Simulation summary

According to DD-r²SCAN, a vanadium dopant on a Si site complexed with a C vacancy in 4H-SiC (in the hh configuration (C on h, Si on h), M = 0 μB (q = -1) and 1 μB (q = -2), metastable structure at q = -2) has a ΔQ (-1/-2) of 0.78 amu^½ Å and a maximum atomic displacement between charge states -1 and -2 of 0.08 Å.

According to DFT (r2SCAN), Si_Zn-doped Zn2SnO4 (P4122) at 12.5% site fraction, 3.1×10²¹ Si/cm³ (periodic dopant array (neutral), site among 4 O, lattice not relaxed for doping (undoped r2SCAN), site symmetry 1) (remark: not checked against measurements; the host is distorted throughout the cell) has a mean nearest-neighbour distance of silicon of 1.651 Å, a minimum nearest-neighbor bond length d_min of Si of 1.599 Å, a maximum nearest-neighbour distance of Si of 1.698 Å, a displacement of the Si atom from its ideal lattice site of 0.24 Å, a mean nearest-neighbour distance at the substitution site in the pristine host of 1.994 Å and an average linear lattice strain if the cell were allowed to relax of 0.293 %.

According to HSE06 on r²SCAN geometries, an In atom (bonded to 6 O; 2.66 Å from the defect) at interstitial H (charge +1; as a hydroxyl; nearest metals Ga at 2.6 Å, In at 2.7 Å, In at 2.7 Å, Zn at 3.2 Å and Ga at 3.2 Å) in amorphous indium gallium zinc oxide with an atomic ratio of In:Ga:Zn = 2:3:1 (remark: such values missed their lab check, which had only other elements; a learned potential made the glass; includes a lasting rearrangement of the glass) has a ¹¹⁵In NMR quadrupolar coupling parameter C_Q of 125 MHz.

At the hybrid DFT (HSE06) level, Be on Si's site in diamond cubic Si in Fd-3m (charge -1, spin 1/2, about Cs symmetry, nucleus: Si with 4 Si at 2.36 to 2.38 Å, 5.78 Å from the atom with the most spin, mean of 2 alike) (remark: probably depends on the cell's size; the isotropic part lacks core polarization) shows a ²⁹Si Fermi contact term of -12.0 MHz and an axial spin-dipolar term b of the ²⁹Si A-tensor (A∥ = a_iso + 2b) of -5.16 MHz.